Compound & Space group & Theory & Result \\
\hline
tetragonal radium copper oxide RaCu2O4 & I4_1/a, tetragonal & HSE06 & computed smallest valence-to-conduction band separation at the same k-point 2.15 eV; computed fundamental gap including spin–orbit effects 2.08 eV; computed spin-orbit-corrected direct band-gap energy 2.10 eV \\
trigonal mercury zirconium sulfide Hg2ZrS2 & P-3m1, trigonal & HSE06 & computed smallest valence-to-conduction band separation at the same k-point 0.49 eV; computed fundamental gap including spin–orbit effects 0.34 eV; computed spin-orbit-corrected direct band-gap energy 0.48 eV \\
triclinic thallium mercury indium bromide TlHg2InBr4 & P1, triclinic & HSE06 & computed smallest valence-to-conduction band separation at the same k-point 2.35 eV; computed fundamental gap including spin–orbit effects 2.06 eV; computed spin-orbit-corrected direct band-gap energy 2.21 eV \\
trigonal lanthanum gallium aluminum oxide La3Ga2AlO9 & P-3m1, trigonal & r²SCAN & computed smallest valence-to-conduction band separation at the same k-point 4.13 eV \\